Au₄AgSn [C2/m], (100)-oriented surface, 9.6 Å film by hybrid DFT (HSE06) => vacuum work function 4.78 eV